a film of Ta5Si3 on Si(001), with O segregated at the interface was studied in r²SCAN with HSE06 band edges (remark: this method failed its lab check), where its electron barrier height equals 0.50 eV and its hole barrier height equals 0.62 eV.
Within r²SCAN+rVV10, the NiAs-type RhTe(10-10)/orthorhombic InGaN2(100) [wurtzite (11-20)] interface (remark: this method failed a lab check: work of separation) is found to have an ideal work of separation of 0.59 J/m².
crystalline Pt3Ti/HfO2 was studied in DFT-r2SCAN (remark: a learned potential made the glass), where its vacuum work function of the separated metal slab equals 4.373 eV and its W_sep (unrelaxed) equals 3.269 J/m².
a Cu(001)/SnO(001) (litharge structure) stack was studied in r²SCAN+rVV10, where its interfacial separation equals 2.18 Å.